Simulation summary

| Crystal | Symmetry | System | Functional | Surface energy γ [J/m^2] |
|---|---|---|---|---|
| PrTi6As7O24 | P1 | (101) surface | r2SCAN meta-GGA | 0.8 |